Task: estimate the GGA-PBEsol result for Ag at the Zn position (Ag_Zn) in ordered Mg0.4Cd0.4Zn0.2S (No. 8) (on 1 of 5 sublattice sites).
Answer: cell spin magnetic moment 0.963 Bohr magnetons and largest single-site spin moment (m_max) 0.195 Bohr magnetons

Task: estimate the GGA-PBEsol result for C at the B position (C_B) in Fe2Rh6B (No. 225) (on 1 of 4 sublattice sites) (remark: doubtful).
Answer: cell spin magnetic moment 33.63 Bohr magnetons

Q: What does GGA-PBEsol give for the neutral Mn vacancy (V_Mn) in namansilite (NaMnSi2O6) (40 atoms per supercell)?
A: The cell spin magnetic moment is 9 Bohr magnetons and the largest single-site spin moment (m_max) is 2.479 Bohr magnetons.

Q: What does GGA-PBEsol give for the neutral As vacancy (V_As) (site 4 of 8) in ordered In0.875Al0.125As (No. 160) (48 atoms per supercell) (remark: doubtful: the moment doesn't fit the electron count, so bands are partly filled on this k-mesh)?
A: The cell spin magnetic moment is 0.623 Bohr magnetons and the largest single-site spin moment (m_max) is 0.052 Bohr magnetons.

Q: What does r²SCAN give for the neutral O vacancy (V_O) in BaFeTeO6 (No. 149) (27 atoms per supercell) (remark: doubtful)?
A: The cell spin magnetic moment is 14 Bohr magnetons and the largest single-site spin moment (m_max) is 4.010 Bohr magnetons.

Q: What does r²SCAN give for B at the Ge position (B_Ge) in GeCu2O4 (No. 15) (on 1 of 4 sublattice sites) (remark: doubtful)?
A: The cell spin magnetic moment is 0.108 Bohr magnetons and the largest single-site spin moment (m_max) is 0.607 Bohr magnetons.

Q: What does WC give for Nb at the Ge position (Nb_Ge) in kesterite Cu2ZnGeTe4 (on 1 of 4 sublattice sites) (remark: doubtful: the moment doesn't fit the electron count, so bands are partly filled on this k-mesh)?
A: The cell spin magnetic moment is 0.709 Bohr magnetons and the largest single-site spin moment (m_max) is 0.541 Bohr magnetons.

Q: What does MGGAC give for Hf at the La position (Hf_La) in LaCuO3 (No. 40) (on 1 of 6 sublattice sites)?
A: The cell spin magnetic moment is 1 Bohr magnetons and the largest single-site spin moment (m_max) is 0.276 Bohr magnetons.

Q: What does r2SCAN+rVV10 give for Nb substituting for Mg in Mg2Si (Fm-3m) (2.5% Nb) (remark: doubtful: the moment doesn't fit the electron count, so bands are partly filled on this k-mesh)?
A: The cell spin magnetic moment is 2.039 Bohr magnetons and the largest single-site spin moment (m_max) is 1.212 Bohr magnetons.

Q: What does r²SCAN give for Ru at the Al position (Ru_Al) in chalcopyrite AgAlTe2 (on 1 of 10 sublattice sites)?
A: The cell spin magnetic moment is 1 Bohr magnetons and the largest single-site spin moment (m_max) is 0.807 Bohr magnetons.

Q: What does r²SCAN give for Ge substituting for Ga in MgGaAlO4 (C2/m) (1 in 6)?
A: The cell spin magnetic moment is 1 Bohr magnetons and the largest single-site spin moment (m_max) is 0.239 Bohr magnetons.

Task: estimate the TM result for a neutral Nb-on-Bi antisite in Ba2BiNbO6 (I4/m) (40-atom cell) (remark: doubtful: the moment doesn't fit the electron count, so bands are partly filled on this k-mesh).
Answer: cell spin magnetic moment 1.778 Bohr magnetons and largest single-site spin moment (m_max) 0.862 Bohr magnetons

Q: What does HSE give for the neutral Y vacancy (V_Y) in Y2Fe3Al (No. 166) (24 atoms per supercell) (remark: doubtful)?
A: The cell spin magnetic moment is 27.38 Bohr magnetons.

Task: estimate the HSE result for Au at the Pt position (Au_Pt) in TiCoPtAl (No. 160) (on 1 of 8 sublattice sites) (remark: doubtful).
Answer: cell spin magnetic moment 0.250 Bohr magnetons and largest single-site spin moment (m_max) 1.818 Bohr magnetons

Q: What does PBEsol+D3(BJ) give for a neutral As vacancy (site 1 of 3) in GaAl6P4As3 (R3m) (42-atom cell) (remark: doubtful: the moment doesn't fit the electron count, so bands are partly filled on this k-mesh)?
A: The cell spin magnetic moment is 0.750 Bohr magnetons and the largest single-site spin moment (m_max) is 0.066 Bohr magnetons.

Task: estimate the r2SCAN+D3(BJ)-ATM result for Au at the Zn position (Au_Zn) in β-NaFeO2-type ZnGeN2 (on 1 of 8 sublattice sites).
Answer: cell spin magnetic moment 1 Bohr magnetons and largest single-site spin moment (m_max) 0.321 Bohr magnetons